Compound	Symmetry	Method	Remark	Heat of formation [eV atom⁻¹]
CdCo3Al2	P4/mmm	LDA	-	-0.28
Ge6SSe3Te2	Pmm2	LDA	doubtful: it includes the strain energy of another functional's geometry	-0.16